According to DFT (PBEsol), the MgCdHg$_3$S$_5$(11-20) surface (R3m) (8.3-Å-thick slab) has a CBM depth below vacuum of 4.59 eV.
At the r2SCAN+rVV10 level, a sheet of In2HfSe3 (P21/m) (2 layers) shows a CBM depth below vacuum of 3.71 eV.
According to HSE06 hybrid DFT, the InSnI$_3$(110) surface (C2/m) (8.6-Å-thick slab) has a CBM depth below vacuum of 3.27 eV.
According to EV93, a sheet of Mo2Se3Te (P2/m) (2 layers) has a CBM depth below vacuum of 3.14 eV.
According to vdW-DF2, the CdZn$_2$Te$_3$(010) surface (Imm2) (6.6-Å-thick slab) has a CBM depth below vacuum of 4.15 eV.
At the MGGAC level, the KInTe$_2$(100) surface (I4/mcm) (8.6-Å-thick slab) shows a CBM depth below vacuum of 3.58 eV.
At the HSE06 hybrid DFT level, a sheet of UWO4F4 shows a CBM depth below vacuum of 7.21 eV.
At the DFT (PBEsol) level, the (100) surface of CdSnZn2Te4 (I-4) (9.8 Å film) shows a CBM depth below vacuum of 4.26 eV.
At the r2SCAN+D3(BJ)-ATM level, the (11-20) surface of LiLuTe2 (P-3m1) (6.3 Å film) shows a CBM depth below vacuum of 3.67 eV.
According to r2SCAN+rVV10, the ZnVO$_3$(010) surface (Cmcm) (10.2-Å-thick slab) has a CBM depth below vacuum of 4.29 eV.
At the r2SCAN+rVV10 level, the (010) surface of MgInBr3 (Pnma) (7.8 Å film) shows a CBM depth below vacuum of 2.93 eV.
According to HSEsol, the rutile SnO$_2$(101) surface (5.3-Å-thick slab) has a CBM depth below vacuum of 6.08 eV. Experiment gives SnO2 (P42/mnm) an electron affinity of 4.8 eV.
According to r2SCAN+rVV10, the NaCuC$_2$(110) surface (P4/mmm) (15.8-Å-thick slab) has a CBM depth below vacuum of 3.96 eV.
According to DFT-LDA, the Rb$_2$AgRhCl$_6$(10-10) surface (P-3m1) (12.0-Å-thick slab) has a CBM depth below vacuum of 3.72 eV.
According to HSE06 hybrid DFT, the (11-20) surface of LiTbSe2 (R-3m) (4.0 Å film) has a CBM depth below vacuum of 2.48 eV.
According to GAM, the KPF$_6$(11-20) surface (R-3) (14.6-Å-thick slab) has a CBM depth below vacuum of 1.70 eV.
At the HISS level, the Cs$_4$RuO$_4$(100) surface (I4/m) (4.3-Å-thick slab) (remark: not the ground state) shows a CBM depth below vacuum of 1.09 eV.
At the mTASK level, a (10-10) film of MgCd$_2$S$_3$ (parent-cubic {211} orientation, thickness of about 10 Å, with replacement of the outermost cadmium by mercury) shows a CBM depth below vacuum of 4.24 eV.
At the HISS level, the SrO$_2$(010) surface (C2/c) (3.8-Å-thick slab) shows a CBM depth below vacuum of 1.42 eV.
At the BLYP level, the (001) surface of CsO4Br (I41/amd) (14.8 Å film) shows a CBM depth below vacuum of 3.38 eV.
At the r2SCAN+rVV10 level, the BaGeOsO$_6$(11-20) surface (P312) (10.3-Å-thick slab) shows a CBM depth below vacuum of 4.87 eV.
At the optPBE-vdW level, the La$_2$OSe$_2$(110) surface (Cmc2$_1$) (16.1-Å-thick slab) shows a CBM depth below vacuum of 3.69 eV.
At the HSE06 hybrid DFT level, the IrPTe(001) surface (Pbca) (6.1-Å-thick slab) shows a CBM depth below vacuum of 4.02 eV.
According to DFT (PBEsol), the (010) surface of CdTe (Pbca) (4.6 Å film) has a CBM depth below vacuum of 3.40 eV. When CdTe (zinc blende, F-43m) is measured, the electron affinity is 4.3 eV.